DFT results

Crystal, System, Method, Remark, ¹⁷O NMR quadrupolar coupling parameter C_Q [MHz], Electric-field-gradient (EFG) asymmetry η
"a-InGaZnO₄ (low density, 5.53 g/cc)", "O atom (neighbours Ga at 1.85 Å (which has 4 O), Ga at 1.88 Å (4 O), Zn at 2.05 Å (5 O); 2.61 Å from the defect) at interstitial H (charge -1; as H on metal; nearest metals Ga at 1.7 Å, Ga at 2.0 Å, Zn at 2.9 Å, Ga at 2.9 Å and Ga at 3.4 Å)", HSE06 on r2SCAN geometries, such values missed their lab check; a learned potential made the glass; usually not the lowest form at this charge; includes a lasting rearrangement of the glass, 4.61, 0.45